DFT results

## cubic ScRhNiLi (space group F-43m)
vdW-DF-cx results
calculated band gap: 0.00 eV

## orthorhombic TaTi<sub>3</sub>Si<sub>4</sub> (space group Pmm2)
DFT-r2SCAN results
density of states within about 0.2 eV of the Fermi level: 0.418 states/eV per atom

## orthorhombic IrNiGe<sub>2</sub> (space group Pmc2<sub>1</sub>)
DFT-HSE06 results
volume: 14.3 Å³/atom

## rhombohedral GaBiTe<sub>2</sub> (space group R-3m)
PET-OMat-S (machine-learned potential) results
lowest optical phonon at the zone centre (negative if imaginary): 14.82 cm⁻¹

## monoclinic HgZn<sub>2</sub>S<sub>3</sub> (space group C2)
DFT-HSE06 results
calculated band gap: 2.24 eV

## L21 Co<sub>2</sub>FeSi
DFT-PBEsol results
lowest optical phonon at the zone centre (negative if imaginary): 233.2 cm⁻¹

## orthorhombic In<sub>3</sub>Al<sub>2</sub>P<sub>2</sub>As<sub>3</sub> (space group Imm2)
DFT-PBEsol results
remark: doubtful
static permittivity: 13.9

## tetragonal In<sub>5</sub>As<sub>4</sub>Sb (space group I-4m2), under uniaxial strain of +0.8% in the [001] direction
PET-OMAD-S+D3(BJ) (machine-learned potential) results
volume: 28.6 Å³/atom

## AgHg2InTe3Se (space group Cm)
DFT-r2SCAN results
mean distance from Se to its 4 nearest neighbours: 2.680 Å
mean distance from Te to its 4 nearest neighbours: 2.822 Å

## rhombohedral CsRbHCl (space group R3m), (0001) biaxial strain, ε = +0.8%
GW (G0W0@PBE) results
calculated smallest direct gap: 5.731 eV

## Lu2AsBi (space group R-3m), +2.4% biaxial strain in the (0001) plane
DFT-HSE06 results
calculated band gap: 0.00 eV

## Ti2AlN (space group R3m)
r2SCAN+rVV10 results
density of states within about 0.2 eV of the Fermi level: 0.438 states/eV per atom
mean Fermi velocity: 3.845 10⁵ m/s
Drude plasma energy (mean over directions): 3.895 eV
Drude plasma energy (in the basal plane): 4.289 eV
Drude plasma energy (along c): 2.951 eV
resistivity times mean free path, ρλ (mean over directions): 14.18 10⁻¹⁶ Ω m²